DFT results

According to r²SCAN+rVV10, Rb₂PuHfTe₄ (No. 10) has an electric field gradient V_zz at Hf of -6.56 ×10²¹ V/m², a Hf quadrupolar asymmetry parameter η_Q of 0.30, an absolute value of the nuclear quadrupole coupling constant of hafnium of 535 MHz and a highest Hf NQR frequency of 114 MHz.